{"formula": "trigonal Mo2Nb4C3", "sg": "P3m1", "xc": "v2-sregTM", "density of states within about 0.2 eV of the Fermi energy [states/eV per atom]": 0.422}
{"formula": "trigonal Zn2HgPbTe4", "sg": "P3m1", "xc": "r2SCAN+D3(BJ)", "average electron effective mass [mₑ]": 0.47}